Mo2Si10W3 (space group C2/m, #12) by revTPSS → N(E) within ~0.4 eV of EF 0.118 states/eV per atom
MgO4Ti2 (space group Fd-3m, #227) by SCAN → N(E) within ~0.4 eV of EF 0.577 states/eV per atom
CrN (space group I4/mmm, #139), ε_[001] = +2%, uniaxial by revPBE (remark: doubtful) → N(E) within ~0.4 eV of EF 0.526 states/eV per atom
Se (space group Pmma, #51) by PBEsol → N(E) within ~0.4 eV of EF 0.497 states/eV per atom
CrMoN2 (space group P3m1), -2% uniaxial strain along [1-100] by PBE → N(E) within ~0.4 eV of EF 0.540 states/eV per atom, elastic strain energy 5.273 meV per atom, longitudinal stress in uniaxial tension (+) or compression (−) -9.450 GPa
Pt4S5Se3 (space group Pm, #6) by PBE → N(E) within ~0.4 eV of EF 0.166 states/eV per atom
Ge5S3Se7 (space group P3m1) by rev-vdW-DF2 → N(E) within ~0.4 eV of EF 0.335 states/eV per atom
FeNi2Pt (space group Pmm2, #25), +1.5% uniaxial deformation along [100], cell otherwise fixed by LAK → N(E) within ~0.4 eV of EF 0.528 states/eV per atom, spin polarization ratio near the Fermi energy -52.91 %, largest on-site spin moment 3.445 Bohr magnetons
MnO4TiZn (space group Imma, #74), ε_[001] = +1.5%, uniaxial by PW91 → N(E) within ~0.4 eV of EF 0.339 states/eV per atom, spin polarization ratio near the Fermi energy 39.44 %, largest on-site spin moment 4.185 Bohr magnetons
Hf2Zr3Ti3N8 (space group P2/m) by PBEsol → N(E) within ~0.4 eV of EF 0.359 states/eV per atom
As6B3Ga2Sc (space group P3m1, #156) by rev-vdW-DF2 → N(E) within ~0.4 eV of EF 0.486 states/eV per atom
Ge3Si7Sn2 (space group Cm, #8), ε_[001] = +3%, uniaxial by LDA → N(E) within ~0.4 eV of EF 0.182 states/eV per atom